hybrid DFT (HSE06) gives orthorhombic Ti3GaC (Cmcm) a Debye temperature from elastic constants of 655.7 K. DFT-PBEsol gives TiNb5 (C2/m) a Debye temperature from elastic constants of 251.4 K. DFT-PBEsol predicts that cubic ScCuZnAl (F-43m) has a Debye temperature from elastic constants of 413.3 K. DFT-PBEsol gives monoclinic MgHgS2 (C2/m) a Debye temperature from elastic constants of 193.7 K.